| Compound | Symmetry | Functional | Theoretical lowest direct energy gap at the G0W0 level including spin–orbit interaction [eV] | Theoretical difference between the direct and fundamental band gaps (G0W0+SOC) [eV] |
|---|---|---|---|---|
| triclinic LaNa$_3$O$_6$ | P1 | G0W0@r²SCAN (with r²SCAN's spin-orbit coupling added) | 6.45 | 0.02 |
| BiSbO2S | P21/m | G0W0@r²SCAN (with r²SCAN's spin-orbit coupling added) | 2.09 | 0.11 |
| rhombohedral Ba$_3$Rb$_2$Sr$_8$Te$_{12}$ | R$\bar{3}$m | G0W0@r²SCAN (with r²SCAN's spin-orbit coupling added) | 2.79 | 0.00 |
| rhombohedral AsLaSSr | R3m | G0W0@r²SCAN (with r²SCAN's spin-orbit coupling added) | 1.82 | 0.42 |
| HgTe | P3221 | G0W0@r²SCAN (with r²SCAN's spin-orbit coupling added) | 1.01 | 0.07 |
| Ga4O5F2 | C2/m | G0W0@r²SCAN (with r²SCAN's spin-orbit coupling added) | 5.33 | 0.10 |
| K2SeCl4 | I4/mmm | G0W0@r²SCAN (with r²SCAN's spin-orbit coupling added) | 4.80 | 0.07 |
| Cs2NaCaH5 | I4mm | G0W0@r²SCAN (with r²SCAN's spin-orbit coupling added) | 4.10 | 0.00 |
| SiC | I-43d | G0W0@r²SCAN | 1.53 | 0.00 |
| trigonal CdGeI$_4$ | P$\bar{3}$m1 | G0W0@r²SCAN (with r²SCAN's spin-orbit coupling added) | 3.02 | 0.16 |
| RuSiAsP | Pnma | G0W0@r²SCAN (with r²SCAN's spin-orbit coupling added) | 1.09 | 0.12 |
| trigonal HfMgSc$_2$Te$_6$ | P$\bar{3}$1m | G0W0@r²SCAN (with r²SCAN's spin-orbit coupling added) | 1.87 | 0.73 |
| orthorhombic CaHfSe$_6$Y$_2$ | Pmn2$_1$ | G0W0@r²SCAN (with r²SCAN's spin-orbit coupling added) | 1.46 | 0.00 |
| SnAs2O6 | P-31m | G0W0@r²SCAN (with r²SCAN's spin-orbit coupling added) | 3.94 | 0.36 |
| tetragonal LaVO$_4$ (lanthanum vanadate) | I4$_1$/a | G0W0@r²SCAN (with r²SCAN's spin-orbit coupling added) | 5.23 | 0.11 |
| Zr3TeO8 | P21/c | G0W0@r²SCAN (with r²SCAN's spin-orbit coupling added) | 4.46 | 0.00 |